Formula; System; Method; Remark; Change in electron Schottky barrier height on polarization reversal (P away from minus toward the electrode) [eV]
a shorted capacitor of polar (Pca21) Hf0.5Zr0.5O2 (001) between W(110) electrodes; 8 cation planes thick, ordered alloy, bcc W strained to fit the film, abrupt single-domain model, polarization counted from cubic fluorite, with 1 O added for each outermost cation at its top interface, at the bottom electrode; PBEsol on r2SCAN+rVV10 geometries; "the same calculation in r2SCAN+rVV10 missed its lab check; includes any change in the interface's bonding"; -0.38